YZrGe in I4/mmm, No. 139 was studied in vdW-DF3-opt2, where its mean density of states in a window of roughly ±0.2 eV centred on E_F equals 1.152 states/eV per atom.
NbO₂ in Fmm2, No. 42 was studied in LDA+U, where its calculated bandgap equals 0.00 eV. In experiments on NbO2 (I41/a), the band gap is 0.88 eV.
Al₃P₂As in P3m1, No. 156 was studied in GFN1-xTB (tight binding), where its C44 equals 29.81 GPa, its Hill-averaged Poisson ratio equals 0.286, its estimated Vickers hardness (empirical correlation) equals 5.214 GPa, its v_L (polycrystal) equals 6.407 km/s, its speed of sound (shear waves, polycrystal) equals 3.506 km/s and its elastic Debye temperature θ_D equals 418.8 K.
Within DFT (PBEsol), GaAl₃BN₅ in R3m, No. 160 is found to have an orientationally averaged effective hole mass (harmonic average) of 0.668 m0.
Within HSE06+D3(BJ), C₄H₁₀N₂S₄ in P2₁/c, No. 14 is found to have a calculated bandgap of 1.33 eV.
Within r²SCAN+D3(BJ)-ATM+SOC, Zr₆GaP₂ in P6̄2m, No. 189 is found to have an average volume per atom of 19.2 Å³ per atom.
ScNi4Zn in F-43m (-0.75% biaxial strain in the (001) plane) was studied in hybrid DFT (HSE06), where its calculated bandgap equals 0.00 eV.
Hf4Fe3Pt in Pmmm was studied in DFT (r2SCAN), where its magnetization M equals 0.23 μ_B/atom.
F in Pbca, No. 61 was studied in rVV10 (remark: doubtful), where its orientationally averaged effective hole mass (harmonic average) equals 7.069 m0.
NaCl-type CdSe was studied in MACE-MPA-0 (machine-learned potential) (remark: doubtful: it includes the strain energy of another functional's geometry), where its enthalpy of formation equals -0.48 eV per atom. Experiment gives CdSe (hexagonal, P63mc) a formation enthalpy of -136 kJ/mol.
Within DFT (PBEsol), GdTe₂ in P4/nmm, No. 129 is found to have an average volume per atom of 28.4 Å³ per atom.
SrCaB₄C₄ in I422, No. 97 was studied in DFT (r2SCAN), where its average volume per atom equals 11.3 Å³ per atom.
Within MACE-MPA-0 (machine-learned potential), Ba₂CaRuS₆ in I4/m, No. 87 is found to have a lowest Γ-point phonon frequency excluding acoustic modes (imaginary reported as negative) of -105.7 cm-1.
Nb₈AlCr₃Mo₄ in Pm3̄m, No. 221 was studied in TPSS, where its mean density of states in a window of roughly ±0.4 eV centred on E_F equals 0.935 states/eV per atom.
C7H6IN3O4S2 in P1 was studied in r²SCAN+D3(BJ), where its average volume per atom equals 11.7 Å³ per atom.
Within DFT (r2SCAN), TiSeO5 in C2/c is found to have an orientationally averaged effective hole mass (harmonic average) of 1.685 m0.
Within HSE06+D3(BJ), C12H8AgN5S3 in C2 (remark: doubtful: it includes the strain energy of another functional's geometry) is found to have an enthalpy of formation of 0.18 eV per atom.
HfTi3C2N2 in Pmmm was studied in MACE-MPA-0 (machine-learned potential), where its Hill shear modulus equals 200.1 GPa, its aggregate Young's modulus Y (VRH) equals 485.0 GPa, its Hill-averaged Poisson ratio equals 0.212, its v_L (polycrystal) equals 8.588 km/s, its speed of sound (shear waves, polycrystal) equals 5.192 km/s and its elastic Debye temperature θ_D equals 781.3 K.
Ta₂W₂S₇Te in P3m1, No. 156 was studied in rev-vdW-DF2, where its average volume per atom equals 19.5 Å³ per atom.
TaAlW₂Mo₂ in I4/mmm, No. 139 was studied in DFT (LDA), where its average volume per atom equals 15.4 Å³ per atom.
Within OFR2, Pb₂H₂Cl₄ in P2₁/c, No. 14 is found to have an orientationally averaged effective hole mass (harmonic average) of 1.227 m0.
Within hybrid DFT (HSE06), HfZrMo4O16 in C2 is found to have a calculated direct band gap of 4.415 eV.
Ba₂Ir₂Al₇Ga in P2/m, No. 10 was studied in DFT (PBEsol), where its average volume per atom equals 20.8 Å³ per atom.
RbFeCl₃ in Pm3̄m, No. 221 was studied in PBEsol+SOC, where its calculated bandgap equals 0.00 eV.
Within DFT (r2SCAN), C6H7NO3 in P21/m (remark: doubtful) is found to have an orientationally averaged effective hole mass (harmonic average) of 2.948 m0.
C23H12F3NO6S4 in P-1 (at 2 GPa) was studied in RS-DDH, where its calculated direct band gap equals 2.211 eV.
YGaB₂O₆ in R3̄, No. 148 was studied in TASK, where its orientationally averaged effective hole mass (harmonic average) equals 2.171 m0.
Within rVV10, Ag in Pm3̄n, No. 223 is found to have a mean density of states in a window of roughly ±0.2 eV centred on E_F of 0.278 states/eV per atom.
Within hybrid DFT (HSE06), HfTiN in P4/nmm, No. 129 (fixed HfCrN cell) (remark: doubtful) is found to have an elastic Debye temperature θ_D of 533.4 K.
Sc₂CoGa in P4/mmm, No. 123 was studied in PBEsol+DMFT, where its largest paramagnetic-state d-shell local moment at long times equals 0.452 μ_B, its largest instantaneous d-shell magnetic moment equals 1.493 μ_B and its quasiparticle mass enhancement factor m*/m_b equals 1.585.
Within hybrid DFT (HSE06), Nb₃Mo₂Al in P4/mmm, No. 123 is found to have a C33 of 308.7 GPa, a C44 of 71.86 GPa, a Hill-averaged Poisson ratio of 0.309, a v_L (polycrystal) of 6.186 km/s, a speed of sound (shear waves, polycrystal) of 3.251 km/s and an elastic Debye temperature θ_D of 424.2 K.
Within DFT (PBEsol), NiCu₂Mn₂O₆ in R3, No. 146 is found to have an average volume per atom of 9.6 Å³ per atom.